Computed values

r²SCAN on r²SCAN+rVV10 geometries predicts that a surface Zn atom (bonded to 3 O, and to N of the adsorbate; 0.1 Å above the adsorbate-free surface's top heavy atom; one of 2 alike) beside the adsorbed product of the step Zr(NMe2)4 → Zr(NMe2)3* + NMe2* on unfunctionalized (101̄0) face of ZnO in the wurtzite structure (areal coverage of 0.75 per square nanometer) (remark: the product may have lower forms) has a Bader charge of Zn (ground state) of 1.24 e, a Bader charge of Zn (with the core hole, counting its charge) of 1.79 e and a range of the initial-state Zn 2p3/2 shifts over the like atoms (highest less lowest) of 0.08 eV.